Computed values

Formula, Symmetry, System, Functional, Remark, Minimum band offset relative to cubic SiC at the most stable surface (HSE06) [eV]
SrGeTeO6, P312, (0001) surface, "band alignment (HSE06, as a correction to r2SCAN)", about 2.3 eV more on a face of like energy, -0.94